Compound	Space group	Functional	Computed energy band gap [eV]
rhombohedral Sb<sub>8</sub>Se<sub>3</sub>	R-3m	HSE06	0.00